DFT results

compound	symmetry	case	functional	remark	formation energy [eV]
monoclinic Ga₃SiCN₃	No. 6	neutral N-on-Ga antisite (NGa) (site 1 of 3), 32 atoms per supercell, pure elements as reference	GGA-PBEsol	-	6.33
cubic NbRb₂Cl₆	No. 225	neutral vacancy on the Nb sublattice (VNb), 36 atoms per supercell, pure elements as reference	r²SCAN+SOC	doubtful: it includes the strain energy of another functional's geometry	6.44
monoclinic GaSc₄YN₆	No. 10	neutral vacancy on the N sublattice (VN) (site 4 of 4), 24 atoms per supercell, pure elements as reference	GGA-PBEsol	-	3.86
tetragonal HgMgS₂	No. 122	neutral vacancy on the Mg sublattice (VMg), 40 atoms per supercell, pure elements as reference	r²SCAN+D3(BJ)	-	6.20
Ag5Al7	Pm	neutral C interstitial, 24-atom cell, Al-rich	HSE	doubtful: it includes the strain energy of another functional's geometry	1.44
cubic TiSnBa₂O₆	No. 225	neutral vacancy on the O sublattice (VO), 40 atoms per supercell, pure elements as reference	GGA-PBEsol	-	4.09
Heusler GaFe₂Ti	-	neutral Ga-on-Ti antisite (GaTi), 32 atoms per supercell, pure elements as reference	r²SCAN+rVV10	doubtful	0.57
cubic SnAuSb	No. 216	neutral Sn-on-Au antisite (SnAu), 24 atoms per supercell, pure elements as reference	r²SCAN+D3(BJ)	-	0.95